bixbyite In2O3 [Ia-3], Mo on In's site next to interstitial O, charge +1, on the In site with 6 O at 2.13 to 2.23 Å / DFT (r2SCAN) (remark: such values missed their lab check) / O 1s XPS binding energy shift from the pristine host (initial-state approximation, one atom 0.9 Å away from the defect center): 0.89 eV / O 1s XPS binding energy shift from the pristine host (initial-state approximation, one atom 1.9 Å away from the defect center): 0.72 eV / O 1s XPS binding energy shift from the pristine host (initial-state approximation, one atom 2.0 Å away from the defect center): 0.55 eV / O 1s XPS binding energy shift from the pristine host (initial-state approximation, one atom 2.1 Å away from the defect center): 1.11 eV / O 1s XPS binding energy shift from the pristine host (initial-state approximation, one atom 2.4 Å away from the defect center): 0.72 eV / O 1s XPS binding energy shift from the pristine host (initial-state approximation, one atom 2.8 Å away from the defect center): 0.74 eV